Calculated properties

Task: estimate the r²SCAN+rVV10 result for a surface Hf atom (bonded to 4 F and O, and to 2 O of the adsorbate; 0.3 Å above the adsorbate-free surface's top heavy atom) beside intact adsorbed Si(OEt)4 on monoclinic HfO₂(-111) fluorinated to 18.3 F atoms/nm² (coverage 0.76 per nm²) (remark: the surface is metastable, as it has a lower form; a bond of the surface opens).
Answer: Hf-F bond length (min) 1.90 Å, maximum Hf–F bond length 2.17 Å, d(Hf–O) 2.16 Å, d_min(Hf_surf–O_ads) 2.26 Å and d_max(Hf–O) to the adsorbate 2.28 Å